{"formula": "layer of F atoms adsorbed on the (100) surface of NiAl terminated by Al", "case": "10.6 × 10¹⁴ F atoms/cm²", "xc": "rev-vdW-DF2", "remark": "this method missed its lab check on pure metals; the clean slab may be magnetic; metastable, as a structure with a displaced host atom lies lower", "mean adsorption energy per F atom (F taken from gaseous HF minus ½ H2, negative if exothermic) [eV]": -2.02}
{"formula": "layer of atomic F on the Al-terminated γ-TiAl(110) surface", "case": "indices of the four-atom cell, 4.4 F atoms/nm²", "xc": "r2SCAN+rVV10 on rescaled rev-vdW-DF2 geometries", "remark": "the same calculation in rev-vdW-DF2 missed its lab check on pure metals; the slab may have a lower magnetic state", "mean adsorption energy per F atom (F taken from gaseous HF minus ½ H2, negative if exothermic) [eV]": -1.80}